Simulation summary

1. Ruddlesden-Popper dibarium stannate, Ru_Sn defect, 1-in-5 replacement: HSE06 calculated widest gap near the Fermi level 2.331 eV, calculated gap between filled and empty levels 2.331 eV, net spin moment of the cell 2 μB, largest spin moment on one atom 1.287 μB
2. monoclinic NbVAu10 (C2/m): r2SCAN (remark: not the ground state) mean distance from Nb to its 12 nearest neighbours 2.899 Å, mean distance from V to its 12 nearest neighbours 2.892 Å
3. (001)-oriented orthorhombic FePd3Cu surface (Cmcm), 7.7 Å slab: HSE06 work function 4.68 eV
4. tetragonal LaPtAs (I41md): r²SCAN+SOC density of states within about 0.2 eV of the Fermi level 0.419 states/eV per atom
5. monoclinic PdSe6Cl2 (P21/c), Sb_Se defect (site 1 of 3), 1-in-24 replacement: r²SCAN+rVV10 lattice constant a 4.279 Å, lattice constant b 8.524 Å, lattice constant c 13.06 Å, mean distance from the doped site to its 2 nearest neighbours 2.624 Å, change in volume per atom 0.634 %
6. delta-AuSn (P63/mmc), Si substituting for Sn, 12.5% Si: MS1 density of states within about 0.4 eV of the Fermi level 0.355 states/eV per atom
7. (100)-oriented tetragonal ordered Ga0.6Al0.4As0.4Sb0.6 surface (I-4m2), 4.2 Å slab: HSE06 (remark: doubtful: the cells may differ in a second way, such as a distortion that only some of them made, so their differences needn't come from the stated change) ionization potential 5.32 eV
8. tetragonal Cu2ZnGeTe4 (I-4): r2SCAN median energy of the optical transitions 2.208 eV
9. orthorhombic iron monoboride (Cmcm), Ag_Fe defect, 1-in-12 replacement: PBEsol lattice constant a 2.870 Å, lattice constant b 7.431 Å, lattice constant c 2.993 Å, mean distance from the doped site to its 7 nearest neighbours 2.258 Å, change in volume per atom 3.290 %
10. (10-10)-oriented hexagonal UOs2 surface (P63/mmc), 9.3 Å slab: PET-MAD-S 1.6 (machine-learned potential) surface energy 2.65 J/m²
11. monoclinic ordered Mg0.25Zn0.75WO4 (C2): r2SCAN mean electron mass 1.61 electron masses
12. Mg2HfTi3O10 (Cm): MACE-MPA-0 (machine-learned potential) shear modulus (Hill average) 68.32 GPa, Young's modulus (Hill average) 177.6 GPa, Poisson's ratio (Hill average) 0.300
13. SrIr2GaSn (P4/nmm), neutral Ir vacancy (4-fold site), 30-atom cell, from the pure elements: HSE06 (remark: doubtful: it includes the strain energy of another functional's geometry) defect formation energy 1.11 eV
14. orthorhombic Sc2PAsO8 (Cmmm): r2SCAN calculated band gap 1.41 eV
15. Pt2In3 (P-3m1), Pb substituting for In (6-fold site), 1 in 18: r2SCAN substitution energy 1.25 eV
16. tetragonal iridium dioxide (P42/mnm), Nb_Ir defect, 1-in-8 replacement: LDA density of states within about 0.4 eV of the Fermi level 0.422 states/eV per atom
17. hexagonal Ni3In, Al_In defect, 1-in-6 replacement: HSE06 (remark: doubtful) net spin moment of the cell 10.6 μB
18. (11-20)-oriented trigonal BaOsFeO6 surface (P312), 10.2 Å slab: HSE06 (remark: doubtful) calculated band gap 1.09 eV
19. Ga19Pb2N9P12 (P1), far pair: vdW-DF2 (remark: doubtful: it includes the strain energy of another functional's geometry) interaction energy of the pair (negative for attraction) -0.050 eV
20. (11-20)-oriented trigonal ordered NbW0.5Mo0.5C2 surface (P3m1), 4.4 Å slab: PBEsol surface energy 3.31 J/m²
21. tetragonal AgSn4Sb5 (I4/mmm), v_Sb^{×} defect (next to 4 Ag and 2 Sn), 50-atom cell, μ_i = μ_i(pure element): PET-OMat-S (machine-learned potential) defect formation energy 0.09 eV
22. hexagonal Nb2ZnAl3 (P63/mmc), Ni_Zn defect, 1-in-6 replacement: LDA (remark: doubtful: it includes the strain energy of another functional's geometry) substitution energy -1.46 eV
23. monoclinic Cu2Ti3O8 (C2/m), Sb_Ti defect (site 1 of 2), 1-in-6 replacement: PET-OMat-S+D3(BJ) (machine-learned potential) (remark: not the ground state) substitution energy 4.69 eV
24. tetragonal Zr2TaRh (P4/mmm), Hf_Ta defect, 1-in-8 replacement: BEEF-vdW density of states within about 0.4 eV of the Fermi level 0.912 states/eV per atom